Crystal & Space group & Case & Theory & Volume [Å³ per atom] \\
\hline
trigonal CrVAsP & P3m1, #156 & P = 1.5 GPa & DFT-PBEsol & 13.1 \\
Na2NbSbO6 & R3 & - & MACE-MPA-0 (machine-learned potential) & 13.5 \\
CdMnS2 & R-3m & - & DFT-PBE & 19.1 \\
orthorhombic Nb$_{3}$WO$_{8}$ & Cmmm, #65 & P = 6 GPa & DFT-r2SCAN & 11.4 \\